Calculated properties

Calculations on Mn on C's site in 4H-SiC [P63mc] (4H polytype, quasi-cubic (k) C site, charge +2, 3 unpaired electrons, Mn relaxed off the site, like an interstitial beside a vacancy, no free-carrier scattering, 1e20 defects/cm³, averaged over directions) with r2SCAN + T-matrix and Boltzmann transport (remark: this method missed its lab check on dopants that give free carriers; the defect's scattering is probably a little low; leaves out scattering by the defect's spin or reorientation) yield a phononic thermal conductivity k_ph at 200 K of 237 W/(m K), a phononic thermal conductivity k_ph at 400 K of 107 W/(m K) and a phononic thermal conductivity k_ph at 600 K of 75.6 W/(m K).